Simulation summary

We ran harmonic transition-state theory on rev-vdW-DF2 on H loss from cyclo[C(CH$_3$)CH$_2$CH$_2$CH$_2$CH$_2$]* to the surface, giving cyclo[C(CH$_3$)CH$_2$CH$_2$CH$_2$CH]* + H*, on Ru(0001) (remark: this method missed its lab check on barriers) and found that its log10 of the forward rate constant in s⁻¹ (200 °C) is 10.8, its log10 of the forward rate constant in s⁻¹ (300 °C) is 11.3, its log10 of the forward rate constant in s⁻¹ (400 °C) is 11.7 and its log10 of the backward rate constant in s⁻¹ (300 °C, per site at unit coverages) is 3.8.